formula; symmetry; system; theory; remark; top zone-centre optical mode [1/cm]; measured
titanium dioxide; #227; -2.25% biaxial strain in the (110) plane, other dimensions held; PBEsol; without LO-TO splitting; 1058; unstrained TiO2 (rutile, P42/mnm): highest zone-centre phonon = 826 cm⁻¹ (Raman-active B2g mode)
lead zirconate; #38; -; MACE-MPA-0 (machine-learned potential); without LO-TO splitting; 537; -
NaSnIBr2; #123; -; PET-MAD-S 1.6 (machine-learned potential); without LO-TO splitting; 77; -
Be3In; #187; -; PBEsol; without LO-TO splitting; 598; -